Within DFT (PBEsol), the Cd knock-out event in GaSb at −2.2% lattice strain is found to have a relaxation volume ΔV per pair of -18.9 Å3.